Calculated properties

Calculations on an O atom (bonded to 2 In and 1 Ga; 2.67 Å from the defect) at an O vacancy (charge +2; the missing O was bonded to 1 Ga and 3 Zn; nearest metals Zn at 1.8 Å, Ga at 2.0 Å, Zn at 2.8 Å, Zn at 2.8 Å and In at 3.5 Å) in low-density amorphous structure of InGaZnO4 at 5.24 grams per cubic centimetre with r2SCAN (remark: such values missed their lab check; a learned potential made the glass; includes a lasting rearrangement of the glass) yield a ¹⁷O quadrupole coupling C_Q (eQV_zz/h) of 5.47 MHz and an EFG asymmetry parameter η of 0.58.